DFT results

r²SCAN run on LaYO2Te (I4mm, tetragonal), at 300 K finished: lattice thermal conductivity = 5.3 W/(m K), isotopically pure lattice thermal conductivity = 5.3 W/(m K), lattice thermal conductivity in 100 nm grains = 4.1 W/(m K), lattice thermal diffusivity = 3.0 mm²/s, isochoric heat capacity = 1.74 MJ/(m³ K), heat capacity weighted anharmonic linewidth percent of frequency = 1.9
r²SCAN + SOC run on matlockite-type PrOCl, free carriers (electrons) finished: highest power factor over relaxation time (with a coefficient of at least 100 microvolt per K, 600 K) = 8.7 ×10¹⁰ W/(m K² s)